First-principles data

r²SCAN + T-matrix and Boltzmann transport gives substitutional erbium on the gallium site (ErGa) in cubic GaSb (neutral, off-site Er, vacancy–interstitial-like, defect concentration 1×10²⁰ cm⁻³) (remark: this method missed its lab check) an avg. phonon-defect scattering rate (ΔM only, f = 0.5 THz) of 0.041 ns⁻¹, an avg. phonon-defect scattering rate (ΔM only, f = 1 THz) of 1.5 ns⁻¹, an avg. phonon-defect scattering rate (ΔM only, f = 1.5 THz) of 31 ns⁻¹, an avg. phonon-defect scattering rate (ΔM only, f = 2 THz) of 16 ns⁻¹ and an avg. phonon-defect scattering rate (ΔM only, f = 3 THz) of 2.9 ns⁻¹.